ZrS2, sheet by GFN1-xTB (tight binding) (remark: without LO-TO splitting) => highest-frequency Γ mode without LO–TO splitting 283 1/cm
rock-salt BaTe (space group Fm-3m), +2.4% uniaxial strain along [001] by DFT (PBE) => static dielectric constant κ 14.0
Sr3TiRuO7 (space group I4mm), -1.5% biaxial strain in the (110) plane by DFT (PBEsol) => strain perpendicular to the (110) plane 1.157 %
PCoO3 (space group P4mm), at 5 GPa by SCAN => density of states within about 0.2 eV of the Fermi energy 0.070 states/eV per atom
HfSeTe (space group P-6m2), -1.5% biaxial strain in the (0001) plane, other dimensions held by rev-vdW-DF2 => density of states within about 0.2 eV of the Fermi energy 0.377 states/eV per atom
Ca3Zr3In2N2 (space group P-4m2) by PET-MAD-S 1.6 (machine-learned potential) => G_Hill 58.64 GPa, Young's modulus (Voigt–Reuss–Hill average) 143.4 GPa, stiffness matrix element C11 151.3 GPa, stiffness matrix element C12 51.06 GPa, stiffness matrix element C13 52.27 GPa, stiffness matrix element C33 163.1 GPa
Nb4C3Al MAX phase by PET-OMat-S (machine-learned potential) => V/N 13.2 Å³ per atom
HfTiWN3 (space group P3m1) by PBE+SOC => density of states within about 0.2 eV of the Fermi energy 0.465 states/eV per atom